DFT results

formula	symmetry	case	functional	valence band maximum below the vacuum level [eV]
trigonal Ba2H3I	P-3m1	(11-20) face, 11.1 Å thin film	WC	3.65
In2PAs	Pca21	(100) surface, 3.6 Å film	PBEsol	5.45
SrSbS2I	P21/m	(010) surface, 15.7 Å film	r2SCAN	5.37
Cs3H2F	I4/mmm	(110) surface, 9.2 Å film	r2SCAN	3.20